First-principles data

Compound & Space group & Theory & Result & experiment \\
\hline
scheelite-type YVO4 & I41/a & r2SCAN+U & mass density 4.78 g/cm^3; signed distance to the hull of all other phases (positive above) 22 meV/atom & YVO4 (I41/amd): density 4.22 g/cm³ (298 K) \\
tetragonal LiBaCuSnS4 & No. 82 & r2SCAN+rVV10 & mass density 4.09 g/cm^3; signed distance to the hull of all other phases (positive above) 33 meV/atom; cohesive energy of the solid 4.16 eV per atom & - \\